formula; case; method; remark; average Bader charge of Ti [e]; average Bader charge of Hf [e]; average Bader charge of Zr [e]; average Bader charge of O [e]
Ti-substituted Hf0.5Zr0.5O2 with the tetragonal P42/nmc structure and an Ti cation fraction of 12.5%; clamped to the polar phase's (111) plane at -2% biaxial strain, in its own lowest orientation, one quasi-random Hf14Zr14Ti4O64 cell; r²SCAN+rVV10; the tetragonal cell is distorted, and is tetragonal only on average; 2.35; 2.73; 2.69; -1.33